First-principles data

## InGa2AlSb2As2 (Amm2)
LDA results
ΔH_mix relative to InGa2AlSb4 (Amm2) and InGa2AlAs4 (Amm2): 29.11 meV per atom